Simulation summary

1. a-InGaZnO<sub>4</sub>, O atom (bonded to 2 In and 1 Zn; 3.60 Å from the defect) at interstitial H (charge -1; as a hydroxyl; nearest metals Zn at 2.2 Å, Zn at 2.4 Å, In at 2.8 Å, Ga at 2.9 Å and Zn at 3.1 Å): r2SCAN meta-GGA (remark: not checked against measurements; a learned potential made the glass; metals trap two of the electrons, and in HSE06 such forms are almost never as stable as charge +1; includes a lasting rearrangement of the glass; without the cell's charged background, about 0.2 eV higher per unit of positive charge; with the core hole its sign may differ) initial-state O 1s binding-energy shift (relative to its element's mean in the defect-free film) -0.60 eV, initial-state O 1s binding-energy shift (relative to the same atom without the defect) 0.02 eV